Computed values

V2In (P4/nmm) was studied in r²SCAN, where its formation energy equals 0.05 eV per atom.

Bi in dilute solid solution in FeB-type hafnium monoboride was studied in r²SCAN, where its heat of solution of Bi equals 3.84 eV, its heat of solution of Bi at saturation equals 4.49 eV and its change of volume by one atom of Bi equals 21.6 Å³.

LaNi3Ge2(10-14) surface (P63/mmc) (spin polarisation off) was studied in r²SCAN, where its work function equals 3.83 eV.

BEL (La2Be2O5) (C2/c) was studied in GGA-PBEsol, where its volume equals 11.2 Å³ per atom.